r2SCAN+rVV10 gives Ba2NF(0001) on LaOF(101) a work of separation of 0.89 J/m², a shortest distance across of 2.37 Å and an interface dipole of -0.07 eV.

r2SCAN+rVV10 gives Ag(001) in contact with MoO2(100) a work of separation of 1.09 J/m², a work of adhesion (at most twice the metal's surface energy) of 1.09 J/m², a contact angle of 99 degrees and a spacing of 2.04 Å.

r2SCAN+rVV10 with HSE06 band edges predicts that P-43m Cu3TaS4(110) on P-4m2 AlGaAs2(112) [zincblende (110)] has a valence offset (film less substrate) of -0.72 eV and a conduction offset (film less substrate) of 0.37 eV.

r2SCAN+rVV10 gives Pm-3m ZrRu(100) on Cmcm La3TaO7(110) (remark: this method failed a lab check: work of separation) a work of separation of 1.65 J/m².

r2SCAN with HSE06 band edges predicts that the interface between V3Sn and AlN(10-10) (remark: this method failed its lab check) has an electron barrier of 2.13 eV and a hole barrier of 3.48 eV.

r2SCAN+rVV10 predicts that Pt(001) in contact with corundum-structured In2O3(11−20) has a spacing of 1.34 Å.

r2SCAN+rVV10 with HSE06 band edges gives the hexagonal GaN(10-10)/RuSi(100) heterojunction a valence offset (film less substrate) of -1.54 eV and a conduction offset (film less substrate) of 0.97 eV.

r2SCAN+rVV10 with HSE06 band edges predicts that PdAs2(110) on top of cubic HfO2(110) (remark: this method failed a lab check: a barrier's change between two metals on one substrate) has an electron barrier of 1.54 eV and a hole barrier of 3.89 eV.

r2SCAN+rVV10 predicts that Ti(0001) on CoSi2(110) (fluorite structure) has a spacing of 2.01 Å.

r2SCAN+rVV10 predicts that P-4m2 AlGaAs2(100) [zincblende (110)] on I-42d CdSnP2(110) has a work of separation of 1.83 J/m², a shortest distance across of 2.34 Å and an interface dipole of -0.03 eV.

r2SCAN+rVV10 gives TiSi2(021) [Cmcm] on Sb2Se3(101) (remark: this method failed a lab check: work of separation) a work of separation of 1.01 J/m².

r2SCAN+rVV10 gives SnO(001) on SrNb6O16(010) a work of separation of 0.54 J/m², a shortest distance across of 2.12 Å and an interface dipole of -1.28 eV.

r2SCAN+rVV10 gives ferroelectric orthorhombic HfO2(110) on Si2CN4(100) a work of separation of 2.20 J/m², a shortest distance across of 1.63 Å and an interface dipole of -1.09 eV.

HSE06 with r2SCAN's spin-orbit shift gives the MoSi2N4/GaS vdW heterojunction a calculated lower sheet's gap of 3.297 eV and a calculated upper sheet's gap of 2.396 eV.

r2SCAN+rVV10 with HSE06 band edges predicts that P21/c La2Si2O7(011) on Fd-3m Ge(110) has a valence offset (film less substrate) of -3.18 eV and a conduction offset (film less substrate) of 3.09 eV.

r2SCAN+rVV10 with HSE06 band edges gives the WSTe/phosphorene vdW heterojunction (remark: this method failed a lab check: barrier for holes) a hole barrier from the lower sheet into the upper of -0.689 eV.